DFT results

r2SCAN+rVV10 with HSE06 band edges run on Pd(100)/1L-SnSe2 contact (remark: the sheet didn't stay whole; this method failed a lab check: a barrier's change between two contacts, against spectra) finished: Ec − EF at the interface = 0.132 eV, EF − Ev at the interface = 1.303 eV
r2SCAN+rVV10 run on Co2FeAl(111) [Fm-3m] on a CrCl3(0001) [R-3] substrate (remark: this method failed a lab check: work of separation) finished: work of separation W_sep = 1.05 J/m2
r2SCAN+rVV10 run on AgGaTe2(110) [I-42d] on a HfSiO4(110) [I41/amd] substrate finished: work of separation W_sep = 0.39 J/m2, minimum atom–atom distance between film and substrate = 2.00 Å, potential step due to the interface dipole = 0.05 eV
r2SCAN+rVV10 with HSE06 band edges run on F-43m ZnTe(110) on Fm-3m RaF2(110) finished: valence band lineup (ZnTe measured from RaF2) = 4.28 eV, conduction band lineup (ZnTe measured from RaF2) = -1.49 eV
r2SCAN+rVV10 with HSE06 band edges run on Mg2PN3(100) [Cmc21] deposited on ZnTe(110) [F-43m] finished: valence band lineup (Mg2PN3 measured from ZnTe) = -0.01 eV, conduction band lineup (Mg2PN3 measured from ZnTe) = 3.10 eV
r2SCAN+rVV10 with HSE06 band edges run on rock salt-type MgO(001)/V(110) interface finished: Ec − EF at the interface = 2.43 eV
HSE06 + spin-orbit coupling run on In0.0625Al0.6875Ga0.25As/AlP heterojunction, pseudomorphic on GaAs(001) finished: conduction band lineup (AlP measured from In0.0625Al0.6875Ga0.25As) = -0.599 eV, valence band lineup (In0.0625Al0.6875Ga0.25As measured from AlP) = 0.564 eV, calculated energy gap of In0.0625Al0.6875Ga0.25As = 1.920 eV, calculated energy gap of AlP = 1.886 eV
r²SCAN run on TiAl3/GaAs(110) Schottky contact finished: interfacial energy σ = 0.99 J/m2
r2SCAN+rVV10 run on VH2(111) [Fm-3m] on a Ta2AlC(0001) [P63/mmc] substrate finished: work of separation W_sep = 5.08 J/m2, minimum atom–atom distance between film and substrate = 1.89 Å, contact potential difference (CPD) = -0.75 eV
r²SCAN run on O as an interstitial at the interface of PtSi(110) on Si(111), 1.3×10¹⁴ per cm² (remark: another sort of site lies lower; a lone dopant may differ; an idealized interface; this method failed its lab check) finished: solute segregation energy ΔE_seg referenced to a bulk-like site in Si = -1.06 eV, bulk-to-interface segregation energy ΔE_seg (PtSi bulk reference) = -2.97 eV, energy to move the dopant from the silicon interior to the PtSi interior = 1.91 eV, change in n-type Schottky barrier height (doped − undoped) = -0.06 eV
r2SCAN with HSE06 band edges run on IrSi/SiGe(001) Schottky contact finished: Ec − EF at the interface = 0.75 eV, EF − Ev at the interface = 0.28 eV
r²SCAN run on Si in place of Ga at the interface of Pt(311) on GaN(10-10), 0.67×10¹⁴ per cm² (remark: the reference site may not be converged; an idealized interface; this method failed its lab check on Si and Ge) finished: bulk-to-interface segregation energy ΔE_seg (GaN bulk reference) = -1.05 eV
r2SCAN+rVV10 run on bilayer of NbSe3 (remark: this method failed a lab check: work of separation) finished: ideal work of separation = 0.428 J/m2
r2SCAN+rVV10 run on Si2N2O(110) [Cmc21] on a TaC(100) [Fm-3m] substrate (remark: this method missed its lab check) finished: zero-frequency relative permittivity of the film in the normal direction = 5.94
r2SCAN with HSE06's opening run on amorphous SiO2/predominantly crystalline HfO2 with an oxide layer of tin at 10.9×10¹⁴ cations/cm² (remark: a learned potential made the glass; this method failed its lab check) finished: calculated VBM-to-CBM gap of the slab = 3.302 eV
r2SCAN+rVV10 with HSE06 band edges run on I-42d CdSnAs2(100) on F-43m CdS(100), fit 2 (remark: not checked against measurements) finished: valence band lineup (CdSnAs2 measured from CdS) = 1.15 eV, conduction band lineup (CdSnAs2 measured from CdS) = -0.77 eV